Task: estimate the CHGNet 0.3.0+D3(BJ) (machine-learned potential) result for orthorhombic perovskite InO3Y (+1.5% biaxial strain in the (001) plane).
Answer: lowest optical phonon frequency at Γ (imaginary shown as negative) 62.51 cm⁻¹

Task: estimate the OFR2 result for tetragonal Mo3Ti in P4/mmm.
Answer: formation enthalpy -0.10 eV/atom